First-principles data

crystal	symmetry	case	functional	remark	result	experiment
tetragonal MoCu4Si3 (molybdenum copper silicide)	P4/mmm	-	r²SCAN	-	heat of formation 0.07 eV/atom	-
AgCd2GaTe4	I-42m	-	DD-r2SCANH with spin-orbit coupling	-	calculated bandgap energy 1.35 eV	-
MgSiAsP	Cc	temperature: 600, bands: hse06, carriers: electrons, doping: 19	r2SCAN's bands fitted to HSE06's (with spin-orbit coupling)	-	band gap used in the calculation (HSE06 with spin-orbit coupling) 1.85 eV	-
GdFe4B	P6/mmm	(11-21) surface	r²SCAN	-	E_surf 2.27 J m-2	-
MgS	F-43m	-	r2SCANh	-	calculated smallest direct gap 4.73 eV; calculated density 2.07 g/cm³; formation energy ΔE_cp relative to the most competing phases 32 meV per atom	MgS (cubic, Fm-3m): density = 2.68 g/cm³ (298 K)
monoclinic Mn7F16 (manganese fluoride)	C2/m	temperature: 300	r²SCAN	without scattering by electrons or spins	largest eigenvalue of κ_lat (r2SCAN, phonon BTE, T = 300 K) 2.88 W/m·K; average LTC at room temperature excluding isotope scattering, from r2SCAN Boltzmann transport calculations 2.43 W/m·K; κ_L along a at room temperature (BTE, r2SCAN) 2.76 W/m·K; component of the lattice thermal conductivity tensor along b at room temperature (DFT-r2SCAN, BTE) 2.62 W/m·K; κ_L along c at room temperature (r2SCAN-BTE) 1.86 W/m·K	-
LiNiCoF6	P42nm	-	PBEsol+U, on the structure from r2SCAN+U	-	high-frequency dielectric constant ε_∞ 3.05	-
chalcopyrite zinc tin diphosphide	I-42d	-	phonons at Γ and the response to a field (r2SCAN)	-	DC dielectric constant specified in the AMSET settings 12.8; effective energy of the polar optical phonons 42 meV	-